Relaxed structures from a DFT study of the aqueous cleavage of the Si-Si bond of Si(SiH3)F2-SiH3 (a cluster model of silicon) by OH⁻; no further explicit waters

They can include metastable forms and fragments. Learned potentials proposed many of the starting structures.

The reactants' complex (2 F, 7 H, 1 O and 3 Si atoms, charge -1, singlet), relaxed in B3LYP-D4 in a continuum of water:
13
pbc="F F F"
F 0.69 -1.3 2.117
Si -0.17 -0.922 0.782
F -1.331 -2.07 0.749
Si 1.218 -1.321 -1.081
Si -1.262 1.121 1.211
O 0.805 2.388 -1.604
H 1.516 -2.778 -1.103
H 2.479 -0.555 -0.949
H 0.503 -0.941 -2.323
H -2.217 0.88 2.325
H -2.007 1.552 0.003
H -0.276 2.152 1.613
H 0.051 1.796 -1.739

The products' complex (2 F, 7 H, 1 O and 3 Si atoms, charge -1, singlet), relaxed in B3LYP-D4 in a continuum of water:
13
pbc="F F F"
F -0.492 2.277 0.414
Si -1.516 1.003 0.231
F -2.914 1.829 -0.047
Si -0.983 0.017 -1.827
Si 2.014 -0.908 1.325
O -1.588 0.073 1.479
H -0.926 1.018 -2.928
H -2.014 -0.995 -2.185
H 0.332 -0.673 -1.767
H 1.683 -0.606 2.739
H 1.891 0.322 0.508
H 3.413 -1.404 1.25
H 1.1 -1.953 0.806

An intermediate (2 F, 7 H, 1 O and 3 Si atoms, charge -1, singlet), relaxed in B3LYP-D4 in a continuum of water:
13
pbc="F F F"
F -0.483 1.72 0.073
Si -0.522 -0.062 0.179
F -0.566 -1.815 0.28
Si 1.217 -0.075 1.775
Si -0.083 -0.096 -2.14
O -2.131 -0.015 0.709
H 1.641 1.265 2.275
H 0.856 -0.885 2.978
H 2.444 -0.716 1.211
H 1.254 0.502 -2.437
H -0.085 -1.446 -2.778
H -1.073 0.731 -2.894
H -2.467 0.891 0.768

An intermediate (2 F, 7 H, 1 O and 3 Si atoms, charge -1, singlet), relaxed in B3LYP-D4 in a continuum of water:
13
pbc="F F F"
F -2.388 -0.73 2.055
Si -0.895 -0.228 1.666
F -0.185 -0.153 3.124
Si 0.183 -1.827 0.35
Si 0.59 1.639 -1.674
O -0.996 1.25 1.043
H -0.561 -1.996 -0.922
H 1.566 -1.37 0.071
H 0.223 -3.122 1.078
H 0.654 0.461 -2.636
H 0.207 2.718 -2.679
H 2.082 1.935 -1.599
H -0.478 1.422 0.124
